First-principles data

Formula & Symmetry & Case & Functional & Calculated band gap Eg [eV] \\
\hline
PbCs2Se2O8 & No. 166 & lattice fixed to that of Rb2PbSe2O8 & DD-RSH-CAM & 7.01 \\
Cs5AgBr4 & I4/mmm & - & DFT-HSE06 & 1.98 \\